Calculated properties

## In2O3 (Ia-3) with Sb on 1.56% of the In sites (4.8×10²⁰ cm⁻³), periodic array of neutral dopants, site beside 6 O, at the undoped r2SCAN lattice, no spin-orbit coupling
TASK on r2SCAN geometries results
remark: not checked against measurements
rms electron–defect scattering matrix element of the dopant multiplied by supercell volume Ω, for q = 0.54 Å⁻¹ at 0.99 eV from the conduction band edge: 230 eV Å³

## Cl-terminated Si0.5Ge0.5(100)-(2×1) (one Cl per dimer atom), C atom (in C2H5; bonded to 2 H and C, and to Ge of the surface) of reacted ZnEt2 (split into C2H5ClZn (with Cl from the slab, on Cl) and C2H5 (on Ge)), adsorption density 0.82 nm⁻²
PBEsol ΔSCF on r2SCAN+rVV10 geometries results
remark: its lab check passed, but had no case like this; one random arrangement of the alloy; other products may be lower
C 1s core-level binding energy (CLBE, from the surface's pre-adsorption vacuum level, aligned to one measured peak): 289.49 eV

## gaseous GaFCl2, name: dichlorofluorogallium
G0W0@ωB97X-D3(BJ)//ωB97X-D3(BJ) results
EB of occupied level 1 (numbered from the HOMO, degenerate levels grouped): 12.6 eV

## monoclinic HfO2 (P21/c), S on O's site next to interstitial Cu, charge -1, on the O site with 3 Hf at 2.04 to 2.14 Å, atom: S with 4 Hf at 2.38 to 2.69 Å, 1 Cu at 2.49 Å and 7 O at 2.57 to 3.00 Å, part of the defect
HSE06 ΔSCF on r2SCAN geometries results
remark: such values missed their lab check, which had only other elements
S 2p binding energy minus that of sulfur substituting for oxygen in charge state 0: -0.23 eV

## an O vacancy near the interface of amorphous SiO2 on monolayer MoS2, 5.5 Å into the amorphous SiO2 from interface 2, at a site bonded to 2 Si
TASK results
remark: one site in one model; one charge is only metastable; not converged with the cell's size; the same calculation in HSE06 missed its lab check
+2/+1 transition energy above the valence-band top of single-layer MoS2: -0.21 eV
+2/0 transition energy above the valence-band top of single-layer MoS2: -0.97 eV

## amorphous 3:1:2 indium-gallium-zinc oxide, O atom (bonded to 3 In and 1 Zn; 2.79 Å from the defect) at an O vacancy holding two H (charge 0; as two H on metals; the missing O was bonded to 4 In; nearest metals In at 2.1 Å, In at 2.2 Å, In at 2.5 Å, In at 2.5 Å and Ga at 3.6 Å)
r2SCAN results
remark: not checked against measurements; a learned potential made the glass; with the core hole its sign may differ
O 1s binding energy shift in the initial-state approximation, relative to the O mean in the pristine film: -0.20 eV
ΔEB(O 1s, initial state) with respect to the same site in the defect-free cell: 0.00 eV

## trimethylsilylated α-cristobalite SiO2(101) (2.4 OSiMe3/nm², 2.4 OH/nm²), surface C atom (bonded to 3 H, and to C of the adsorbate; 0.2 Å above the adsorbate-free surface's top heavy atom) beside reacted HCHO (turned into C2H5O (with CH3 from the slab, on Si)), adsorption density 0.61 nm⁻²
PBEsol ΔSCF on r2SCAN+rVV10 geometries results
remark: its lab check passed, but had no case like this; one of several forms of this termination; other products may be lower
C 1s core-level binding energy (CLBE, from the surface's pre-adsorption vacuum level, aligned to one measured peak): 289.99 eV

## cobalt (P6_3/mmc), [-12-10]-oriented step edge, as found on vicinal surfaces inclined toward (0001), on the (10-11) face, monolayer-high step on the unreconstructed (10-12) vicinal surface, 5.5 Å wide terraces with closely spaced top two planes, edge termination second lowest in PBEsol energy, with 7-fold coordinated Co as its least coordinated atom
LDA on rescaled PBEsol geometries results
remark: the same calculation in r2SCAN+rVV10 missed its lab check; depends on the convention for the terraces' area, here their perpendicular projection
energy to form one repeat length of step edge: 322 meV
step formation energy β per unit length: 132.4 meV/Å

## one additional F atom incorporated in an amorphous W2C matrix, average over simulation cells, zero-point energy not included
RPBE on rescaled r2SCAN geometries results
remark: not checked against measurements; the glass itself settled at a site, which makes this unsure; a most stable site has a host atom moved to another place, and a lower one may have been missed; the search's rougher settings may have chosen the wrong site or path; the chain of hops may not join up in DFT; an unconverged hop may be higher; for H in metallic glasses such barriers are mostly above the measured ones; a learned potential made the glass
diffusion barrier: 2.69 eV

## amorphous Ga-Zn oxide (Ga:Zn = 1:5), Zn atom (with a share of the trapped electrons; neighbours O at 1.89, 1.97 and 2.18 Å; nearest metal Zn at 2.40 Å; 2.2 Å from the defect) at an O vacancy holding one H (charge -1; as H on metal; the missing O was bonded to 1 Ga and 3 Zn; nearest metals Zn at 1.6 Å, Zn at 2.2 Å, Zn at 2.2 Å, Ga at 2.3 Å and Zn at 3.3 Å)
HSE06 on r2SCAN geometries results
remark: such values missed their lab check; a learned potential made the glass; it may ionize in a larger cell; metals trap two of the electrons, and in HSE06 such forms are almost never as stable as charge +1
C_Q(⁶⁷Zn): 33.3 MHz
asymmetry parameter η of the electric field gradient tensor: 0.62

## gaseous B(iPr)3, name: triisopropylborane
ωB97X-D3(BJ) results
stockholder (Hirshfeld) charge on B: 0.18 e
Hirshfeld charge on each isopropyl ligand: -0.06 e

## Cl–Si(100)(2×1) with one Si–Cl bond per dimer atom, C atom (in C13H17HfO; bonded to 3 H and C; one of 2 alike) of reacted Hf(MeCp)2Me(OMe) (split into C13H17ClHfO (with Cl from the slab, with no bond to the surface) and CH3 (on Si)), adsorption density 0.42 nm⁻²
r2SCAN ΔSCF on r2SCAN+rVV10 geometries results
remark: its lab check passed, but had no case like this; other products may be lower
C 1s core-level binding energy (CLBE, from the surface's pre-adsorption vacuum level, aligned to one measured peak): 289.90 eV

## bare Cu(110) substrate, ordered monolayer of the carboxylic acid C7H6O2 (R-COOH → RCOO* + ½ H2, R = phenyl), coverage 3.19 molecules nm⁻², 2 per surface cell
optB88-vdW on rev-vdW-DF2 geometries results
remark: not checked against measurements; a thicker slab binds a little more weakly
reaction energy per molecule relative to the uncoated surface and gas-phase molecules (negative = favorable): -1.54 eV

## Sr-site-substituted SrZrO3 in the perovskite structure (1 Mg per 8 f.u.), stress-free cell, symmetry Pm
HSE06 on r2SCAN+rVV10 geometries results
remark: not checked against measurements
computed VBM–CBM gap: 5.37 eV

## Ruddlesden-Popper Sr5Ti4O13 with 4 Sr replaced by Ba per 2 formula units, lowest-energy arrangement found, fully relaxed cell, Fmm2
r2SCAN+rVV10 results
remark: not checked against measurements
computed VBM–CBM gap: 2.16 eV

## post-reaction complex of the ligand exchange CoCl2 + Al(C2H5)3 → Co(C2H5)Cl + Al(C2H5)2Cl in the gas phase, S = 3/2
ωB97X-D3(BJ) results
entropy relative to the separated reactants at 298 K and 1 bar: -162.3 J/(mol K)
length of the additional Cl-Al bond between the two reactants: 2.30 Å
Mayer bond order of the additional Cl–Al bond between the two reactants: 0.60
Hirshfeld partial charge summed over the first reactant's atoms: 0.10 e
net unpaired spin population on the atoms from the first reactant: 2.79

## the reaction 5 MoO2Cl2(g) + 3 SiCl4(g) + 21 H2(g) → Mo5Si3(s) + 22 HCl(g) + 10 H2O(g)
RPBE//rev-vdW-DF2 results
remark: this method missed its lab check, putting depositions too far uphill
reaction energy from total electronic energies: 8.89 eV
reaction free energy ΔG(T = 200 °C, pi = 1 bar for each gas): 7.61 eV
reaction free energy ΔG(T = 300 °C, pi = 1 bar for each gas): 6.96 eV
reaction free energy ΔG(T = 400 °C, pi = 1 bar for each gas): 6.34 eV

## 4-atom Ni cluster on β-Si3N4(10-10) with 4.5 NH2 and 4.5 NH per nm², most stable configuration found, no reaction with the surface
HSE06+D3(BJ)//r2SCAN+rVV10 results
remark: the same calculation in r2SCAN+rVV10 missed its lab check; an atom lies within the surface
E_bind per atom, free-atom reference (positive = stable): 2.20 eV

## an O vacancy near the interface of HfO2/SiO2 on Si(001), 0.8 Å into the amorphous SiO2 from interface 3, the second interface of SiO2 with HfO2, at a site bonded to 2 Hf + 1 Si
HISS results
remark: one site in one model; the defect moves or rebonds away from this site; not converged with the cell's size; the same calculation in HSE06 missed its lab check
effective U for charge state +1: -1.16 eV

## amorphous oxide of In and Zn in the atomic ratio 2:1, Zn atom (with a share of the trapped electrons; neighbours O at 1.94, 2.05 and 2.08 Å; nearest metal Zn at 2.41 Å; 1.74 Å from the defect) at an O vacancy with one H 3.7 Å away (charge -1; as H on metal; the missing O was bonded to 1 In and 2 Zn; the metals nearest to the vacant site are Zn at 1.7 Å, In at 1.8 Å, Zn at 1.8 Å, Zn at 3.0 Å and In at 3.4 Å)
LAK on r2SCAN geometries results
remark: such values missed their lab check; a learned potential made the glass; it may ionize in a larger cell; metals trap two of the electrons, and in HSE06 such forms are almost never as stable as charge +1; the sign means little, as η is near 1
C_Q(⁶⁷Zn): 12.9 MHz
asymmetry parameter η of the electric field gradient tensor: 0.93

## AlHCl_ads → AlCl_ads + H_ads on aluminum-terminated NiAl(100)
rev-vdW-DF2 results
dTS(Al-H), breaking bond: 2.75 Å
modulus of the imaginary harmonic frequency of the transition structure on a rigid slab: 505 cm-1
Bader charge on the adsorbate in the transition state (net): -0.80 e
ΔE_ZPE‡ for the forward reaction: -0.06 eV

## a-InGaZnO4 (cooling rate 3 K/ps), H atom (neighbours In at 1.77 Å (which has 3 O), Ga at 1.94 Å (4 O); nearest O at 2.30 and 2.65 Å) at an O vacancy with one H 2.5 Å away (charge 0; as H on metal; the missing O was bonded to 3 In; the metals nearest to the vacant site are In at 2.1 Å, In at 2.1 Å, In at 2.2 Å, Zn at 2.9 Å and Ga at 3.5 Å)
LAK on r2SCAN geometries results
remark: not checked against measurements; a learned potential made the glass; it may ionize in a larger cell; this form is never the stable one in HSE06
isotropic hyperfine coupling a_iso(¹H): 105 MHz
¹H A-tensor principal value (smallest by absolute value): 103 MHz
principal hyperfine parameter Aii of ¹H (second largest in magnitude): 104 MHz
largest-magnitude principal value of the ¹H hyperfine tensor: 108 MHz

## amorphous oxide of Ga and Zn in the atomic ratio 1:1, O atom (bonded to 1 Ga and 2 Zn; 2.75 Å from the defect) at an O vacancy (charge +2; the missing O was bonded to 4 Zn; nearest metals Zn at 2.3 Å, Zn at 2.5 Å, Zn at 2.7 Å, Zn at 2.7 Å and Ga at 3.3 Å)
LAK on r2SCAN geometries results
remark: such values missed their lab check; a learned potential made the glass
electric quadrupole coupling constant C_Q of the O-17 nucleus: 5.42 MHz

## oxygen vacancy in amorphous indium–germanium oxide (In:Ge atomic ratio 5:1), 6-site average, local environment of the O site: 4 In
HSE06 results
remark: a learned potential made the glass; not checked against measurements; the RPA puts such levels lower in energy; some of its traps are shallow in r2SCAN, and may ionise in a larger cell; leaves out sites that trap nothing; at some sites another trap is over 1 eV lower
+2/0 transition level below the conduction band, with both charges kept at one site: -0.33 eV